Calculated properties

Sr2Mg3O5 [No. 71], -0.8% strain applied along the [001] axis by r2SCAN (remark: without LO-TO splitting) → highest Γ-point phonon frequency 624 1/cm